| Compound | Symmetry | Case | Theory | Remark | Electron effective mass [m_e] |
|---|---|---|---|---|---|
| Cd₂BeSe₃ | P3m1 | - | PBE | - | 0.11 |
| CdHgPb₃Se₅ | Imm2 | - | PBE | doubtful | 0.50 |
| Pb₄Mg₄S₇Se | Cm | +0.5% biaxial strain in the (100) plane | PBEsol | - | 0.58 |
| Ga₅AlN₆ | Cm | +4.5% biaxial strain in the (100) plane | r²SCAN | - | 0.16 |